DFT results

When TiCuGeSi (P4/nmm) is calculated with DFT-r2SCAN, the average volume per atom is 14.3 Å3/atom.
When intermetallic CaRhGa (P4/nmm) is calculated with DFT-HSE06, the average volume per atom is 21.4 Å3/atom.